{"compound": "Ru2CoNiSi8", "space_group": "C2/m", "method": "DFT-PBE", "mean distance from Ru to its 8 nearest neighbours [Å]": 2.486}
{"compound": "CoNiRuSi6", "space_group": "Imm2", "method": "DFT-PBEsol", "mean distance from Ru to its 8 nearest neighbours [Å]": 2.421}
{"compound": "Ru2CoPtSi8", "space_group": "P2/m", "method": "DFT (LDA)", "mean distance from Ru to its 8 nearest neighbours [Å]": 2.417}
{"compound": "W3Mo2Ru", "space_group": "Amm2", "method": "DFT-r2SCAN", "mean distance from Ru to its 8 nearest neighbours [Å]": 2.743}